DFT results

the elementary step CH3CH2I* → CH2CH2I* + H* on F-covered Ru(0001) with 11.8 preadsorbed F atoms per nm² (in-plane cell area 1.02 nm²) was studied in RPBE//rev-vdW-DF2 (remark: the barrier may be far too high, as the path may not begin at the reactant's lowest pose), where its E_TS − E_IS, with the adsorbed reactant as initial state equals 2.69 eV, its reverse activation barrier from the separately adsorbed products equals 0.20 eV and its energy of the activated complex relative to the reactant in the gas phase equals 2.44 eV.
Within RPBE//rev-vdW-DF2, the reaction MoCp(CO)2(NO)* → Mo(cyclo[CCHCHCHCH])(CO)2(NO)* + H* on Mo(321) precovered with 10.8 NH per nm² (1.67 nm² cell) (remark: the surface itself rearranges; an adsorbed state may be short-lived; it may split as it lands; the barrier may be far too high, as the path may not begin at the reactant's lowest pose) is found to have an E_TS − E_IS, with the adsorbed reactant as initial state of 1.77 eV.
the reaction CH3OH* → CH3O* + H* on Ir(111) precovered with 3.1 acac per nm² (1.61 nm² cell, acac: acetylacetonate) was studied in r2SCAN+rVV10//rev-vdW-DF2 (remark: the same calculation in rev-vdW-DF2 missed its lab check on clean surfaces' barriers; the layer has a lower arrangement that the search missed; the layer rearranges into a higher form than its reference, and a lower one may exist; the search may have missed a lower arrangement of the layer), where its E_TS − E_IS, with the adsorbed reactant as initial state equals 0.84 eV and its energy of the activated complex relative to the reactant in the gas phase equals 0.32 eV.
the reaction Rh(acac)(cod)* → Rh(CH3C(O)CHC(CH2)O)(cod)* + H* on Rh(111) precovered with 4.5 C2H5 per nm² (1.57 nm² cell, acac: acetylacetonate, cod: 1,5-cyclooctadiene) was studied in rev-vdW-DF2 (remark: this method missed its lab check on clean surfaces' barriers), where its E_TS − E_IS, with the adsorbed reactant as initial state equals 0.96 eV and its energy of the activated complex relative to the reactant in the gas phase equals 0.19 eV.
Within optB88-vdW//rev-vdW-DF2, the reaction Ru(Me-amd)2(CO)2* → Ru(Me-amd)2(CO)* + CO* on Al-terminated RuAl(100) precovered with 13.6 H per nm² (1.61 nm² cell, Me-amd: N,N'-dimethylacetamidinate) (remark: the same calculation in rev-vdW-DF2 missed its lab check on clean surfaces' barriers; the barrier may be far too high, as the path may not begin at the reactant's lowest pose; the saddle is mainly another motion than the bond's breaking) is found to have an E_TS − E_IS, with the adsorbed reactant as initial state of 1.59 eV, an energy of the activated complex relative to the reactant in the gas phase of -2.21 eV and a transition-state energy relative to that on the clean surface, both referenced to the gas phase of -0.77 eV.